Calculated properties

In2Pd9Y [P4/mmm] by r²SCAN -> real part of the dielectric function at 633 nm 1.8, ε2 at 633 nm 25
Sr3Rh7Ga2 [R-3m] by r²SCAN -> real part of the dielectric function at 633 nm -12, ε2 at 633 nm 22
GaCdDy [P-62m] by r²SCAN -> real part of the dielectric function at 633 nm 5.0, ε2 at 633 nm 25
AlGa2Hf [I-4m2] by r²SCAN -> real part of the dielectric function at 633 nm 15, ε2 at 633 nm 18
Au3Pt [R-3m] by r²SCAN -> real part of the dielectric function at 633 nm -9.4, ε2 at 633 nm 14
Cu4Mg2Sr3 [C2/m] by r²SCAN -> real part of the dielectric function at 633 nm -11, ε2 at 633 nm 8.4
Ir2AuIn4 [R-3m] by r²SCAN -> real part of the dielectric function at 633 nm -4.4, ε2 at 633 nm 18
Al2Au5 [C2/c] by r²SCAN -> real part of the dielectric function at 633 nm -17, ε2 at 633 nm 16